Simulation summary

According to r²SCAN+D3(BJ), ScIn2Bi2As (P-6m2) has an energy of formation of -0.28 eV/atom. At the PBEsol level, Ga$_2$NAs (Cm, monoclinic) shows an energy of formation of -0.24 eV/atom. At the PBE level, Sc$_3$AlN$_4$ (R$\bar{3}$m, rhombohedral) shows a volume of 10.8 Å³/atom. At the PBE level, Hf$_3$VO$_8$ (Amm2, orthorhombic) shows a volume of 10.9 Å³/atom.